Simulation summary

r2SCAN meta-GGA gives InNb4O5F (P4/mmm, #123) an absorption cross section per unit volume of a small sphere in water from 400 to 700 nm of 13 μm²/μm³ and an absorption cross section per unit volume of a small sphere in water from 700 to 1350 nm of 3.1 μm²/μm³.

r2SCAN meta-GGA gives Sc2PtSi2 (Immm, #71) an absorption cross section per unit volume of a small sphere in water from 400 to 700 nm of 17 μm²/μm³ and an absorption cross section per unit volume of a small sphere in water from 700 to 1350 nm of 6.6 μm²/μm³.

r2SCAN meta-GGA gives Ca8NiAg2 (C2/m, #12) an absorption cross section per unit volume of a small sphere in water from 400 to 700 nm of 58 μm²/μm³ and an absorption cross section per unit volume of a small sphere in water from 700 to 1350 nm of 6.1 μm²/μm³.

r2SCAN meta-GGA gives WPt5 (Cmmm, #65) an absorption cross section per unit volume of a small sphere in water from 400 to 700 nm of 7.9 μm²/μm³ and an absorption cross section per unit volume of a small sphere in water from 700 to 1350 nm of 2.9 μm²/μm³.